Computed values

Task: estimate the RPBE result for LaIr$_4$In$_6$ in P$\bar{6}$m2, No. 187 (slab: large) (remark: +0.31 eV and +0.21 eV on other faces).
Answer: DFT-RPBE adsorption energy E$_{ads}$ of N -0.56 eV